First-principles data

| Formula | Space group | System | Theory | Remark | Result | expt. |
|---|---|---|---|---|---|---|
| fcc Ag | - | - | GFN1-xTB (tight binding) | - | Hill shear modulus 21.70 GPa; Young's modulus (Voigt–Reuss–Hill average) 61.18 GPa; C$_{11}$ 131.3 GPa; C$_{12}$ 104.0 GPa; C$_{44}$ 29.62 GPa; Hill-averaged Poisson ratio 0.410 | shear modulus = 30 GPa (bulk), Young's modulus = 82.7 GPa (isotropic), C11 = 124 GPa (A1, single crystal, 298 K, adiabatic), C12 = 93.4 GPa (A1, single crystal, 298 K, adiabatic), C44 = 46 GPa (cubic, single crystal, 298 K), Poisson's ratio = 0.37 (fcc, annealed) |
| rhombohedral SnNiCl$_{6}$ | No. 146 | - | rev-vdW-DF2 | doubtful | orientationally averaged effective hole mass (harmonic average) 4.029 m_e | - |
| Al2YLuO6 | #6 | - | MACE-MPA-0 (machine-learned potential) | - | compression modulus 171 GPa | - |
| orthorhombic Co$_{5}$IrNb$_{2}$ | No. 38 | - | PBE | - | density of states within about 0.2 eV of the Fermi energy 0.863 states/eV per atom | - |
| monoclinic NiCo$_{3}$ | No. 10 | - | PBEsol | - | net magnetization 1.37 μB/atom | - |
| TeSe | F-43m | - | PBEsol | - | cell volume per atom 36.2 Å³ per atom | - |
| ordered Ba0.5Ca0.5TiO3 | P4/mmm, no. 123 | - | r²SCAN | - | electron band mass 0.62 m_e | - |
| orthorhombic ReMoW$_{2}$Se$_{8}$ | No. 25 | - | GFN1-xTB (tight binding) | doubtful: it relaxed to a cell whose proportions differ from the given one's by over 8%; without LO-TO splitting | ω$_{max}$(Γ) 303 1/cm | - |
| rhombohedral GaAl$_{3}$O$_{6}$ | No. 148 | - | PBE | - | calculated density 4.529 g cm⁻³; mean distance to the closest neighbouring atom 1.880 Å; a-axis lattice constant 4.862 Å; cell parameter along the c axis 26.51 Å | - |
| tetragonal WSe$_{3}$ | No. 130 | (001)-plane biaxial strain: -1.5% | r2SCAN+D3(BJ) | - | a-axis lattice constant 6.082 Å; cell parameter along the c axis 12.19 Å; calculated density 6.196 g cm⁻³; mean distance to the closest neighbouring atom 2.337 Å; shortest W–neighbor distance in the first coordination shell 2.239 Å; largest W–ligand distance in the first coordination shell 2.434 Å | - |
| Hf3Ni2Si3 | Cmcm | +1.5% biaxial strain in the (001) plane | PBE+SOC | - | theoretical bandgap 0.00 eV | - |
| monoclinic Si$_{2}$GeO$_{6}$ | No. 5 | (010) in-plane biaxial strain of +1.6%, no out-of-plane cell relaxation | rigid-ion Morse (force field) | without LO-TO splitting | ω$_{max}$(Γ) 1051 1/cm | - |
| trigonal AlBN$_{2}$ | No. 156 | shear strain of +1.5% between the [1$\bar{1}$00] and [11$\bar{2}$0] directions | GW (G0W0@PBE) | - | theoretical minimum vertical band gap 6.464 eV | - |
| monoclinic Zn$_{8}$Cd$_{2}$S$_{8}$TeSe | No. 6 | +0.75% uniaxial strain parallel to [100] | PET-OMat-S (machine-learned potential) | - | cell volume per atom 22.6 Å³ per atom | - |
| wurtzite AlSb | - | (10$\bar{1}$0)-plane biaxial strain: -2.25% | WC | - | strain energy 10.79 meV per atom; ⟨σ$_{∥}$⟩ (tension positive) -2.566 GPa | - |
| orthorhombic AlSi$_{2}$O$_{6}$ | No. 21 | - | MACE-MPA-0 (machine-learned potential) | - | cell volume per atom 15.3 Å³ per atom | - |